DFT results

| Compound | Symmetry | Case | Method | Remark | E_form [eV] |
|---|---|---|---|---|---|
| Al4GaInAs6 | Cm, no. 8 | neutral point defect V_As (site 2 of 6), 36-atom cell, from the pure elements | DFT (PBEsol) | doubtful | 3.24 |